First-principles data

- FeSi2 (space group Fm-3m), +3.6% biaxial strain in the (001) plane: HSE06 lowest q = 0 optical phonon frequency ν_opt (minus sign if imaginary) 249.8 1/cm
- trigonal GaAl2BP4 (space group P3m1, #156), biaxial ε_∥ = +1%, (0001) plane: r2SCAN calculated lowest direct bandgap 0.980 eV
- rhombohedral MgZn2In2O6 (space group R3m, #160), biaxial ε_∥ = +1%, (11-20) plane: PBEsol calculated band gap 1.0 eV
- HfVSe2Te2 (space group P-3m1): r²SCAN+rVV10 (remark: doubtful: it includes the strain energy of another functional's geometry) E_f -0.8 eV atom⁻¹
- orthorhombic BaCuZn2Ga (space group Imm2, #44): r2SCAN E_f -0.2 eV atom⁻¹
- tetragonal ordered Ba0.25Sr0.75BrI (space group I4mm, #107): r2SCAN CBM effective mass 0.49 m₀
- RbIrF6 (space group R-3m): LDA E_f -2.1 eV atom⁻¹
- orthorhombic TiSi4C5 (space group Imm2, #44): AK13 CBM effective mass 0.48 m₀
- orthorhombic Pb2GeSeTe2 (space group Imm2, #44): HSE06 CBM effective mass 0.15 m₀
- TlIrTe2 (space group P-3m1), on the lattice of KIrTe2: PBEsol lowest q = 0 optical phonon frequency ν_opt (minus sign if imaginary) 32.34 1/cm
- rhombohedral ordered YTe0.5S0.5 (space group R3m, #160): PBEsol average volume per atom 24 Å3/atom
- tetragonal SrCa2LiN (space group P4/mmm, #123): r2SCAN density of states within about 0.2 eV of the Fermi energy 0.672 states/eV per atom, orientationally averaged unscreened plasma frequency 3.492 eV, in-plane Drude plasma frequency 3.401 eV, c-axis Drude plasma frequency 3.667 eV, direction-averaged ρλ 17.81 10⁻¹⁶ Ω m², (ρλ)_ab 18.98 10⁻¹⁶ Ω m²